Computed values

Compound; Space group; Method; net magnetic moment μ [μB/atom]; measured
RuOCl2; Immm; r2SCAN+rVV10; 0.00; -
Sr3Ti2VO9; C2/m; r2SCAN+U; 0.00; -
CuRu3O12; R3c; r2SCAN; 0.06; -
KGdPdO3; C2/m; r2SCAN; 0.00; -
layered LiCrO2; -; r2SCAN+U; 0.00; -
GdOBr; P4/nmm; r2SCAN+rVV10; 0.00; -
filled skutterudite LaFe4As12; Im-3; r2SCAN; 0.06; saturation moment per atom = 0.0071 μB (filled skutterudite, polycrystal)
YbRu2Si2; I4/mmm; r2SCAN; 0.00; -